Simulation summary

When the reaction HfCpNCl2* → HfCpCl2* + N* on Hf/N-terminated HfN(100) is calculated with RPBE//rev-vdW-DF2 (remark: this method puts whole depositions too far uphill), the reaction energy at infinite separation of the adsorbed species is 1.78 eV.
We ran r2SCAN on a Zn atom (bonded to 4 O; 3.39 Å from the defect) at an O vacancy (charge +2; the missing O was bonded to 1 In, 2 Ga and 1 Zn; nearest metals Zn at 2.2 Å, Ga at 2.3 Å, Ga at 2.4 Å, In at 2.5 Å and Zn at 3.4 Å) in amorphous In-Ga-Zn oxide (In:Ga:Zn = 3:1:2) (remark: not checked against measurements; a learned potential made the glass; without the cell's charged background, about 0.2 eV higher per unit of positive charge; with the core hole its sign may differ) and found that its Zn 1s binding energy shift without final-state effects, relative to the Zn average in the defect-free film is -0.03 eV and its ΔEB(Zn 1s, initial state) with respect to the same site in the defect-free cell is 0.08 eV.
When F⁻-induced Si–O bond scission in the SiO2 model cluster Si(OSiH3)F2-OSiH3 in water (2 extra explicit H2O, [etchant] = 1 M, associative alternative to the lowest pathway found) is calculated with PBE0-D3(BJ)/SMD//B3LYP-D4 (remark: this method missed its lab check; rough, as a constrained structure stands in for a saddle), the ΔG‡ at 25 °C (maximum rise in G from the reactants or any prior minimum) is 61.0 kJ mol⁻¹.
When the C-Nb pair (C(O)–Nb(Hf)) in monoclinic HfO2 (S = 1/2 center of charge -2 and roughly C1 symmetry, on the O site coordinated by 4 Hf at 2.20 Å on average) is calculated with HSE06, the combined contribution of all carbon atoms to the net spin magnetisation is 0.00 electrons, the combined contribution of all hafnium atoms to the net spin magnetisation is 0.07 electrons, the combined contribution of all niobium atoms to the net spin magnetisation is 0.75 electrons and the combined contribution of all oxygen atoms to the net spin magnetisation is 0.18 electrons.
When the reaction MoO2(acac)2* → MoO(acac)2* + O* on Mo(321) precovered with 1.2 acac per nm² (1.67 nm² cell, acac: acetylacetonate) is calculated with rev-vdW-DF2 (remark: the saddle has no imaginary mode on a rigid slab), the Mo-O bond length in the transition state (breaking bond) is 2.72 Å, the q_Bader(ads) at the TS is -2.61 e and the ZPE(TS) − ZPE(reactant state) is 0.02 eV.
When a C atom (in C12H9Co2O6; bonded to 3 H and C; one of 3 alike) of reacted dicobalt hexacarbonyl tert-butylacetylene (split into C12H9Co2O6 (on N and Si) and H (on N)) on bare (0001) face of beta-Si3N4 (adsorption density 0.67 nm⁻²) is calculated with HSE06 ΔSCF on r2SCAN+rVV10 geometries (remark: its lab check passed, but had no case like this; the surface is metastable, as it has a lower form; other products may be lower), the C 1s core-level binding energy (CLBE, from the surface's pre-adsorption vacuum level, aligned to one measured peak) is 289.86 eV.
We ran LAK on r2SCAN geometries on an O atom (bonded to 4 Ga; 3.60 Å from the defect) at interstitial H (charge -1; as a hydroxyl; nearest metals Ga at 2.4 Å, Ga at 2.5 Å, Ga at 2.7 Å, Ga at 3.3 Å and Ga at 3.3 Å) in Ga2O3 in the amorphous state (remark: such values missed their lab check; a learned potential made the glass; metals trap two of the electrons; includes a lasting rearrangement of the glass) and found that its ¹⁷O C_Q is 3.11 MHz.
When the band of the bend of CH bonded to two C and Ru (mixed with the C-C stretch of CH bonded to two C and Ru; the highest in wavenumber of 6 such; 2 modes per cell) at the reacting site after the step RuCp2 → Ru(C5H5)* + C5H5* on bare Ir(111) (1.0 nm² cell) is calculated with r2SCAN+rVV10 (remark: such values missed their lab check in r2SCAN+rVV10; the product may have lower forms), the ω_harm (intensity-weighted mean) is 1441 cm-1 and the harmonic band position after H → D exchange is 1321 cm-1.
We ran HSE06 on an interfacial N dangling bond backed by two Si and one Ga, with F added, in Si3N4 on the polar faces of Al0.25Ga0.75N (1.4 Å on the a-Si3N4 side of interface 1, Al0.25Ga0.75N(0001) metal face) (remark: one site in one model; the site was built around H, so may be tight; a lower structure may be missing; the passivant doesn't stay bonded at the defect; the defect moves or rebonds away from this site; not checked against measurements) and found that its E_bind(F) referenced to F interstitial 4.7 Å deep in a-Si3N4, EF = (EV + EC)/2 of Al0.25Ga0.75N, positive for binding is -1.09 eV and its Eb (>0 bound) vs. interstitial F at 4.7 Å in a-Si3N4, EF = E_CBM(Al0.25Ga0.75N) is -1.94 eV.
We ran r2SCAN on r2SCAN+rVV10 geometries on a C atom (in C6H14N; bonded to H, N and 2 C; one of 2 alike) of the adsorbed product of the step SiH3(NiPr2) → SiH3* + NiPr2* on bare, unpassivated (100) TiN (adsorption density 0.86 nm⁻²) (remark: the product may have lower forms) and found that its net Bader charge of the carbon atom in the ground state is 0.44 e and its range of initial-state C 1s core-level shifts among like atoms (max − min) is 0.06 eV.
We ran ωB97M-V//ωB97X-D3(BJ) on the gas-phase dissociative ionization e⁻ + SbMe2(NEtMe) → SbMe2 + NEtMe⁺ (rearranged) + 2 e⁻ (remark: not checked against measurements) and found that its minimum energy thermochemically required for the reaction at 0 K is 7.38 eV.
We ran harmonic transition-state theory on r2SCAN+rVV10//rev-vdW-DF2 on O3(a) → O2(a) + O(a) on the Rh(211) surface with a preadsorbed oxygen density of 7.5 atoms/nm² (supercell area of 1.07 nm²) (remark: the same calculation in rev-vdW-DF2 missed its lab check on clean surfaces' barriers; an adsorbed state may be short-lived; the layer rearranges into a higher form than its reference, and a lower one may exist; no saddle, as the path falls straight to the products; the slab's lower magnetic state isn't used) and found that its log₁₀(k_−1/s⁻¹), reverse step, per site with θ = 1 for each reacting adsorbate, T = 300 °C is -3.1.
When the N-Y pair (N(O)–Y(Hf)) in ordered Hf0.5Zr0.5O2 [Pc] (ordered alloy, ground-state structure in each charge state) is calculated with HSE06 (remark: its two charges lie on unlike sites or axes; not checked against measurements), the (3+/2+) CTL above the VBM is 1.39 eV, the pressure derivative of the (+3/+2) level position above the valence-band maximum is -17 meV/GPa and the ∂(E_CBM − ε(+3/+2))/∂P is 28 meV/GPa.
When Pt on Ge's site at the 30° Shockley partial in Ge [Fd-3m] (Burgers vector 1/6⟨112⟩, line along ⟨110⟩, glide plane (111), core structure: glide set, with its core atoms paired along the line, one defect per 16.1 Å of line) is calculated with r2SCAN (remark: this method missed its lab check in Si), the Eb to the dislocation (Eb > 0 attractive), EF − E_VBM = 0.09 eV is 0.92 eV and the Eb to the dislocation (Eb > 0 attractive), EF − E_VBM = 0.23 eV is 0.98 eV.
We ran r2SCAN with a full core hole on an O atom (neighbours In at 2.13 Å (which has 6 O), In at 2.14 Å (6 O), In at 2.14 Å (6 O), In at 2.30 Å (6 O)) in amorphous indium gallium oxide with an atomic In:Ga ratio of 3:1 (non-defective cell, melt-quench realization 5, spectrum broadened by 1 eV, photon energies calibrated using the experimental ZnO peak) (remark: not checked against measurements; a learned potential made the glass) and found that its maximum cross-section σ_max of the 1st of 2 O K-edge absorption peaks is 1.20 Mb and its oxygen K-edge photoabsorption cross section at peak 2 of 2 is 0.89 Mb.
When a C atom (bonded to H, 2 C and Mg; one of 4 alike) of intact adsorbed MgCp2 on bare, unpassivated (10-10) GaN (adsorption density 1.01 nm⁻²) is calculated with r2SCAN ΔSCF on r2SCAN+rVV10 geometries (remark: its lab check passed, but had no case like this; partly dissociated, with a bond stretched by over 18%), the C 1s core-level binding energy (CLBE, from the surface's pre-adsorption vacuum level, aligned to one measured peak) is 289.72 eV.
When single-layer SnSe2 stacked on polar single-layer Al2Se3 with the α-In2Se3 structure (1×1 on 1×1 supercell, polar layer strained to match, polarization pointing away from SnSe2, which sits on the sixfold-coordinated side) is calculated with r2SCAN+rVV10 (remark: not checked against measurements), the valence band maximum at 0.25 of the way from Γ to M relative to the upper vacuum level is -6.347 eV, the layer 1 character of the valence-band maximum (bottom layer = 1) is 0.00 %, the layer 2 character of the valence-band maximum (bottom layer = 1) is 100 %, the conduction band minimum at M relative to the top vacuum level is -5.229 eV, the layer-projected weight of the conduction band minimum (CBM) on layer 1 from the bottom is 6 % and the layer-projected weight of the conduction band minimum (CBM) on layer 2 from the bottom is 94 %.
When O-deficient site (V_O) with added S close to the a-Al2O3/a-InGaZn4O7 interface (at a depth of 0.2 Å in amorphous Al2O3 from interface 1) is calculated with HSE06 (remark: one site in one model; the passivant doesn't stay bonded at the defect; includes a wider rearrangement of the stack; this method missed its lab check), the (+6/0) charge transition level above the a-InGaZn4O7 VBM is 1.43 eV.
We ran harmonic transition-state theory on RPBE//rev-vdW-DF2 on Si(CH3)2(CHCH2)* → Si(CH3)2* + CH2CH* on the Al/Cu-terminated θ-CuAl2(101) surface and found that its log₁₀ of the forward rate constant kf (s⁻¹) at 200 °C is 9.6, its log₁₀ of the forward rate constant kf (s⁻¹) at 300 °C is 10.4, its log₁₀ of the forward rate constant kf (s⁻¹) at 400 °C is 10.9 and its log₁₀(k_−1/s⁻¹), reverse step, per site with θ = 1 for each reacting adsorbate, T = 300 °C is 9.2.
We ran HSE06-D3(BJ)//r2SCAN+rVV10 on the reaction AsH3(g) → AsH2* + H* (dissociative adsorption; AsH2 goes to the Ge atom and H to the P atom) at the two atoms of one dimer (bare Ge and bare P) on 2×1 reconstruction of the clean Ge(001) surface (2.56 nm² supercell) (remark: r2SCAN+rVV10 missed its lab check on barriers; its electronic state is in doubt) and found that its ETS relative to separated reactants is -0.08 eV and its energy barrier of the reverse step is 1.57 eV.
We ran HSE06 on In on Hf's site near the interface of amorphous HfO2 on amorphous In3GaZn2O8 (2.1 Å into the amorphous HfO2 from interface 1, at a site bonded to 8 O) (remark: one site in one model) and found that its net spin moment, q = 0 is 1 μB, its nearest-neighbour distance of the In atom (In–O), q = 0 is 2.019 Å, its net atomic charge on the In atom from IAO population analysis, charge state 0 is 1.12 e and its Hirshfeld spin moment of the O atom carrying the most spin, charge state 0 is 0.81 μB.
We ran HSE06 on Er incorporated on the Al sublattice (Er(Al)) in ordered In0.5Al0.5P [P-4m2] and found that its shortest Er–P separation, defect charge 0 is 2.66 Å and its Δr(Er) from the lattice site, q = 0 is 0.01 Å.
We ran rev-vdW-DF2 on r2SCAN+rVV10 geometries on the reaction Si-O + HBr → Si-Br + H-O of one molecule with one Si-O bond in SiO2 glass with six Si atoms per OH group (represented by Si36O75H6) (minimum over the sampled bonds of this type) (remark: the same calculation in r2SCAN+rVV10 missed its lab check on reaction energies; the glass is a bond-switching model) and found that its reaction energy ΔE referenced to the isolated molecule and the bare glass, negative if favorable is -0.20 eV.
We ran ωB97M-V//ωB97X-D3(BJ) on the gas-phase protolysis Nb(N(CH3)2)5 + CH3CH(CH3)OH → Nb(CH3CH(CH3)O)(N(CH3)2)4 + HN(CH3)2 (remark: this method missed its lab check on transition metals' reaction enthalpies) and found that its ΔHr(T = 298 K) is -62.2 kJ mol⁻¹, its free enthalpy of reaction ΔrG at 100 °C and 1 bar is -63.3 kJ mol⁻¹, its free enthalpy of reaction ΔrG at 200 °C and 1 bar is -62.3 kJ mol⁻¹, its free enthalpy of reaction ΔrG at 300 °C and 1 bar is -61.0 kJ mol⁻¹ and its free enthalpy of reaction ΔrG at 400 °C and 1 bar is -59.5 kJ mol⁻¹.
When an O atom (bonded to 2 In and 1 Zn; 2.90 Å from the defect) at an O vacancy holding one H (charge +1; as H on metal; the missing O was bonded to 2 In and 2 Zn; nearest metals Zn at 1.9 Å, In at 2.2 Å, In at 2.3 Å, Zn at 2.7 Å and In at 3.8 Å) in amorphous indium zinc oxide with an atomic In:Zn ratio of 5:1 is calculated with r2SCAN (remark: such values missed their lab check; a learned potential made the glass), the ¹⁷O C_Q is 5.05 MHz and the quadrupolar asymmetry parameter ηQ is 0.30.
When the gas-phase dissociative ionization e⁻ + Sb(OH)(OiPr)2 → Sb(OH)(OiPr)⁺ + OiPr + 2 e⁻ is calculated with PBE0-D3(BJ)//ωB97X-D3(BJ) (remark: not checked against measurements), the minimum energy thermochemically required for the reaction at 0 K is 10.23 eV.
When the reaction CF* → C* + F* on Ru(0001) precovered with 3.9 CN per nm² (1.02 nm² cell) is calculated with RPBE//rev-vdW-DF2 (remark: not checked against measurements), the reaction energy at infinite separation of the adsorbed species is 0.34 eV.
When hydrogen interstitial (H_i) in amorphous Sn-Zn oxide with Sn:Zn = 2:1 (averaged over sites) is calculated with HISS (remark: a learned potential made the glass; not checked against measurements), the level depth EC − ε(+1/-1) with charge -1 limited to the hydride form is -0.83 eV.
When N incorporated on the O sublattice (N(O)) in zinc oxide ZnO (q = +1, S = 2/2, n_def = 1×10²⁰ cm⁻³, without phonon–carrier scattering, orientational average) is calculated with r2SCAN + T-matrix and Boltzmann transport (remark: this method missed its lab check on dopants that give free carriers; the defect's scattering is probably a little low; leaves out scattering by the defect's spin or reorientation; sensitive to a small gap between the defect's levels), the κL reduction at 300 K is 29 % and the additional thermal resistivity at 300 K is 8.4 m K/kW.
We ran rev-vdW-DF2 on the band of the symmetric C-H stretch of CH3 bonded to N (4 modes per cell) at the reacting site after the step O-SiMe3* + ZrCp(NMe2)3 → O-Zr(C5H5)(NMe2)2* + SiMe3(NMe2) (earlier: SiMe3(NMe2) binds at O-H and loses NMe2 as HNMe2) on α-cristobalite SiO2(101) surface with 4.9 single silanol groups per nm² (1.6 nm² surface cell) (remark: the product may have lower forms) and found that its average length of the bonds undergoing the stretching vibration is 1.109 Å.
When interstitial H in amorphous In2O3 (in cells of 150 atoms) (charge -1, as a hydroxyl whose O is bonded to In at 2.20 Å, In at 2.26 Å, In at 2.48 Å, with the next O 1.8 Å from H) is calculated with r2SCAN (remark: a learned potential made the glass; this method's wavenumbers just missed their lab check), the harmonic wavenumber of the O–H stretching mode is 3156 cm-1, the O–H bond length is 0.994 Å and the Bader charge of H is 0.59 e.
When an ordered monolayer of the phosphonic acid C4H11O3P (R-PO(OH)2 → RPO3H* + ½ H2, R = butyl) on bare Pt(111) (3.75 molecules per nm², 1 per cell) is calculated with rev-vdW-DF2 (remark: this kind of calculation missed its lab check; such changes were mostly too negative), the ΔΦ is -1.80 eV.